Calculated properties

With DFT-r2SCAN, we obtain for NiPd3Be4 in P4/mmm an incompressibility of 189 GPa. With DFT-PBEsol, we obtain for CsTh2Te3 (cesium thorium telluride) in P-3m1, No. 164 a net spin moment of 0.00 Bohr magnetons per atom. With DFT-r2SCAN, we obtain for La3SbS6 in P63, No. 173 an average volume per atom of 27.9 Å3/atom. Calculations on Co7Ge2 in C2/m with DFT-r2SCAN yield an average volume per atom of 11.2 Å3/atom.